Crystal & Space group & Case & Method & Remark & Result \\
\hline
Cu4O3 & No. 141 & -1.6% (110) biaxial strain & PBEsol & doubtful & strain energy per atom 1.850 meV per atom; average of the two in-plane principal stresses (tension taken as positive) -1.565 GPa \\
ordered W0.25Mo0.75STe & No. 187 & +2.25% [11-20]/[1-100] shear strain & BEEF-vdW & - & strain energy per atom 1.163 meV per atom; τ 1.013 GPa \\
BaGe2As2 & P42mc & +3% shear strain between [001] and [100] & r²SCAN & - & strain energy per atom 2.394 meV per atom; τ 0.943 GPa \\
LaRu2GeSi & No. 107 & +0.75% (001) biaxial strain & PET-MAD-S 1.6 (machine-learned potential) & - & strain energy per atom 1.085 meV per atom; average of the two in-plane principal stresses (tension taken as positive) 1.246 GPa \\
YbLa2O4I & No. 123 & +2% (001) biaxial strain & PBEsol & 4f levels left out & strain energy per atom 8.653 meV per atom; average of the two in-plane principal stresses (tension taken as positive) 3.752 GPa \\
scheelite-type calcium molybdate & - & +2% biaxial (001) strain at constant perpendicular cell length & LDA & - & strain energy per atom 7.048 meV per atom; average of the two in-plane principal stresses (tension taken as positive) 4.347 GPa \\
Pb2ZrSnO6 & No. 25 & +1% (001) biaxial strain & PBEsol & - & strain energy per atom 2.351 meV per atom; average of the two in-plane principal stresses (tension taken as positive) 2.635 GPa \\
Pb3CdSSe3 & No. 44 & +2% strain along the [100] axis, no transverse cell relaxation & rVV10 & - & strain energy per atom 2.880 meV per atom; applied uniaxial stress (σ > 0 for tension) 1.606 GPa \\